Computed values

Li₄C₄Bi in P3̄m1; r2SCAN; net spin moment: 0.00 μ_B/atom